DFT results

Q: What does PBEsol give for the (110) surface of HfZrCoNi in Amm2 (7.6 Å film)?
A: The surface energy is 2.0 J/m2.

Task: estimate the r2SCAN result for MgLu3Rh3Zn2 in Amm2.
Answer: calculated band gap 0.0 eV

Task: estimate the r2SCAN result for Ta substituting for Mo (site 1 of 2) in SrCaMo2O8 in I-4m2 (1 in 8).
Answer: substitution energy 0.5 eV

Task: estimate the PBEsol result for a (11-20) slab of hexagonal BaLiP in P-6m2, No. 187 (13.1 Å thin film).
Answer: ionization energy 2.7 eV

Task: estimate the r2SCAN result for a (110) slab of tetragonal ZnRh3W2 in P4/mmm, No. 123 (5.9 Å thin film).
Answer: work function 4.7 eV

Q: What does vdW-DF-cx give for a (001) slab of cubic CoSeS in P2_13, No. 198 (8.3 Å thin film)?
A: The density of states within about 0.2 eV of the Fermi level is 0.602 states/eV per atom.

Task: estimate the PBEsol result for a lead-for-lithium substitution (site 2 of 5) in triclinic WLi4O5 in P-1, No. 2 (1 out of 16) (remark: doubtful: the moment doesn't fit the electron count, so bands are partly filled on this k-mesh).
Answer: net spin moment of the cell 0.677 μB and largest spin moment on one atom 0.074 μB

Task: estimate the PET-MAD-S 1.6+D3(BJ) (machine-learned potential) result for a (100) slab of orthorhombic AgRbH2Br4 in I222, No. 23 (9.2 Å thin film).
Answer: surface energy 0.3 J/m2

Task: estimate the PBEsol result for a (110) slab of CsCl-type CsH in Pm-3m, No. 221 (10.5 Å thin film).
Answer: surface energy 0.2 J/m2

Task: estimate the r2SCAN+rVV10 result for a tellurium-for-bismuth substitution in rhombohedral TaBiBa2O6 in R-3, No. 148 (1 out of 4).
Answer: substitution energy 2.3 eV

Q: What does WC give for a gold-for-ruthenium substitution (14-fold site) in tetragonal Ru3Nb2Ca in P4/mmm, No. 123 (1 out of 12)?
A: The density of states within about 0.4 eV of the Fermi level is 0.697 states/eV per atom.

Task: estimate the vdW-DF3-opt1 result for a neutral tin monovacancy in tetragonal SnRu2Zr in P4/mmm, No. 123 (32-atom simulation cell, with respect to the elemental phases) (remark: doubtful).
Answer: defect formation energy 3.7 eV

Q: What does r2SCAN give for a neutral Pt interstitial in Ca3Pt2Ge3 in P21/m (32-atom cell)?
A: The density of states within about 0.4 eV of the Fermi level is 0.450 states/eV per atom.

Task: estimate the LDA (VWN) result for trigonal WHfC in P31m, No. 157.
Answer: density of states within about 0.4 eV of the Fermi level 0.490 states/eV per atom

Q: What does r2SCAN give for a (10-10) slab of hexagonal Fe2Ge in P-62m, No. 189 (17.1 Å thin film)?
A: The net moment is 1.6 μB/atom.

Q: What does HSE06 give for IrCu in P4/nmm (remark: doubtful: it includes the strain energy of another functional's geometry)?
A: The energy of formation is 0.1 eV/atom.

Task: estimate the rVV10 result for a (110) slab of cubic W3Fe in Fm-3m, No. 225 (8.7 Å thin film).
Answer: net moment 0.4 μB/atom

Task: estimate the HSE06 result for a (001) slab of monoclinic Rh2SrAs2 in P2_1/c, No. 14 (12.6 Å thin film) (remark: doubtful: it includes the strain energy of another functional's geometry).
Answer: surface energy 0.8 J/m2

Task: estimate the r2SCAN+rVV10+SOC result for Ge5Te6 in C2/m.
Answer: density of states within about 0.4 eV of the Fermi level 0.471 states/eV per atom

Task: estimate the vdW-DF3-opt1 result for a (010) slab of monoclinic YSbS3 in P2_1/m, No. 11 (6.1 Å thin film).
Answer: electron affinity 4.6 eV

Q: What does HSE06 give for the (010) surface of VGaO3 in Cmcm (12.1 Å film) (remark: not the ground state)?
A: The net moment is 0.4 μB/atom.

Q: What does BEEF-vdW give for Ni2AuCu in I-4m2?
A: The net moment is 0.2 μB/atom.

Task: estimate the HSEsol result for a (11-20) slab of rhombohedral Au2MgCa in R-3m, No. 166 (4.7 Å thin film).
Answer: work function 3.0 eV

Task: estimate the PBEsol result for In substituting for Sn (site 1 of 3) in Pb4Sn3S5Se2 in Cm (1 in 9).
Answer: lattice constant a 7.203 Å, lattice constant b 4.170 Å, lattice constant c 23.84 Å, mean distance from the doped site to its 6 nearest neighbours 2.853 Å and change in volume per atom -0.408 %